r²SCAN predicts that the (131) face of orthorhombic Sr₃Tl₂Sn in Cmmm (remark: on (131), N next to Sr, H to Sn and Sr) has an energy barrier for dissociating gaseous NH₃ on the surface (r²SCAN) of 0.26 eV, a dissociation barrier of adsorbed NH₃ (r2SCAN) of 1.01 eV and a transition-state energy ETS for dissociative adsorption of NH₃ (r²SCAN) of 0.265 eV.
r²SCAN predicts that the (0001) face of hexagonal TiNbB₄ in P6/mmm (remark: on the Ti side of (0001), with the saddle 0.76 eV below the gas) has an energy barrier for dissociating gaseous NH₃ on the surface (r²SCAN) of 0.00 eV.
r²SCAN gives the (130) face of orthorhombic ZnSc₆S₄ in Cmcm (remark: on (130), with the saddle 0.49 eV below the gas) an energy barrier for dissociating gaseous NH₃ on the surface (r²SCAN) of 0.00 eV.
r²SCAN gives the (021) surface of NaZr3N4 in Cmmm (remark: on (021), with the saddle 0.33 eV below the gas) an energy barrier for dissociating gaseous NH₃ on the surface (r²SCAN) of 0.00 eV.
r²SCAN gives the (01-18) face of rhombohedral Zr₃NbC₂N₂ in R-3m (remark: on (01−18), with the saddle 0.26 eV below the gas) an energy barrier for dissociating gaseous NH₃ on the surface (r²SCAN) of 0.00 eV.
r²SCAN predicts that the (0001) face of trigonal LaMgNi₂Sn₂ in P-3m1 (remark: on (0001), with the saddle 0.28 eV below the gas) has an energy barrier for dissociating gaseous NH₃ on the surface (r²SCAN) of 0.00 eV.
r²SCAN gives the (001) surface of Ho4Ni3Zn in Pmm2 (remark: on the first side of (001), with the saddle 0.25 eV below the gas) an energy barrier for dissociating gaseous NH₃ on the surface (r²SCAN) of 0.00 eV.
r²SCAN gives the (010) face of orthorhombic Ba₇In₃O₂ in Cmmm (remark: on the Ba2O side of (010), with the saddle 0.17 eV below the gas) an energy barrier for dissociating gaseous NH₃ on the surface (r²SCAN) of 0.00 eV.
r²SCAN gives the (11-20) face of trigonal SrGaAs in P3m1 (remark: on (11−20), next to Ga and Sr) an energy barrier for dissociating gaseous NH₃ on the surface (r²SCAN) of 0.21 eV, a dissociation barrier of adsorbed NH₃ (r2SCAN) of 1.00 eV, a transition-state energy ETS for dissociative adsorption of NH₃ (r²SCAN) of 0.206 eV and an energy of dissociatively adsorbed NH₃ with adjacent fragments, using the r²SCAN functional of -1.39 eV.
r²SCAN gives the (011) face of monoclinic HfZrO in P2₁/c (remark: on (011), with the saddle 0.51 eV below the gas) an energy barrier for dissociating gaseous NH₃ on the surface (r²SCAN) of 0.00 eV.
r²SCAN gives the (010) surface of LaAu4Ge2 in Cmmm (remark: on (010), N next to La, H to Ge and La) an energy barrier for dissociating gaseous NH₃ on the surface (r²SCAN) of 0.25 eV, a dissociation barrier of adsorbed NH₃ (r2SCAN) of 1.10 eV, a transition-state energy ETS for dissociative adsorption of NH₃ (r²SCAN) of 0.251 eV and an energy of dissociatively adsorbed NH₃ with adjacent fragments, using the r²SCAN functional of -0.69 eV.
r²SCAN predicts that the (110) face of orthorhombic Au₂Ge in Pbcn (remark: on (110), N next to Ge, H to Au) has an energy barrier for dissociating gaseous NH₃ on the surface (r²SCAN) of 0.89 eV, a dissociation barrier of adsorbed NH₃ (r2SCAN) of 1.29 eV, a transition-state energy ETS for dissociative adsorption of NH₃ (r²SCAN) of 0.887 eV and an energy of dissociatively adsorbed NH₃ with adjacent fragments, using the r²SCAN functional of 0.56 eV.
r²SCAN gives the (100) face of cubic dititanium carbide (remark: on (100), with the saddle 0.24 eV below the gas) an energy barrier for dissociating gaseous NH₃ on the surface (r²SCAN) of 0.00 eV.
r²SCAN predicts that the (10-14) face of rhombohedral KMg₂Cd₂As₃ in R-3m (remark: on (10−14), N next to Mg, H to As and Mg) has an energy barrier for dissociating gaseous NH₃ on the surface (r²SCAN) of 0.12 eV, a dissociation barrier of adsorbed NH₃ (r2SCAN) of 1.11 eV and a transition-state energy ETS for dissociative adsorption of NH₃ (r²SCAN) of 0.116 eV.
r²SCAN gives the (10-10) face of trigonal Ba₂MgSn₆ in P-3m1 (remark: on (10−10), N next to Ba, H to Sn) an energy barrier for dissociating gaseous NH₃ on the surface (r²SCAN) of 1.12 eV, a dissociation barrier of adsorbed NH₃ (r2SCAN) of 1.79 eV and a transition-state energy ETS for dissociative adsorption of NH₃ (r²SCAN) of 1.12 eV.
r²SCAN predicts that the (110) face of Heusler Ni₂NbGa in Fm-3m (remark: on (110), with the saddle 0.45 eV below the gas) has an energy barrier for dissociating gaseous NH₃ on the surface (r²SCAN) of 0.00 eV.